Computed values

- Ba2Pt3PdGe4 (P-4m2): r2SCAN lattice constant a 4.530 Å, lattice constant c 10.18 Å
- Li$_2$PdSb (F-43m, No. 216): mBEEF density of states within about 0.4 eV of the Fermi level 0.301 states/eV per atom
- Au$_3$Ag$_{12}$Cu (P4/mmm, No. 123), Pb incorporated on the Ag sublattice (site 1 of 5), 1 in 24: r²SCAN+SOC density of states within about 0.4 eV of the Fermi level 0.294 states/eV per atom
- Zr$_2$Cu$_2$Zn (P4/mbm, No. 127), Li incorporated on the Zn sublattice, 1 in 6: r²SCAN+SOC density of states within about 0.4 eV of the Fermi level 0.851 states/eV per atom
- NbW$_2$(100) surface (Cmmm, No. 65), 9.6 Å film: PBEsol work function 4.31 eV
- Nb$_3$B$_2$ (P4/mbm, No. 127), Mg incorporated on the Nb sublattice (12-fold site), 1 in 18: SevenNet-0 (machine-learned potential) substitution energy 1.08 eV
- Ag$_2$CuSiS$_4$ (I-4, No. 82), Al incorporated on the Si sublattice, 1 in 4: r²SCAN+SOC density of states within about 0.4 eV of the Fermi level 0.590 states/eV per atom
- Al$_2$B$_4$N$_5$As (R3, No. 146): r²SCAN+rVV10 calculated widest gap near the Fermi level 3.701 eV, calculated gap between filled and empty levels 3.701 eV
- Ge$_2$PtS$_2$Te$_2$, neutral vacancy on the Pt sublattice in a sheet, 35-atom cell: PBEsol ionization potential 5.78 eV
- IrCo$_2$ (C2/m, No. 12): r2SCAN (remark: doubtful: it includes the strain energy of another functional's geometry) formation energy 0.02 eV/atom
- CsRbAg$_2$ZrTe$_4$ (P2, No. 3), Bi incorporated on the Te sublattice (site 1 of 2), 1 in 16: r²SCAN+rVV10 (remark: doubtful: it includes the strain energy of another functional's geometry) substitution energy 2.01 eV
- Sc$_4$S(10-11) surface (R-3m, No. 166), 5.8 Å film: PBEsol (remark: doubtful: the cells may differ in a second way, such as a distortion that only some of them made, so their differences needn't come from the stated change) density of states within about 0.2 eV of the Fermi level 1.367 states/eV per atom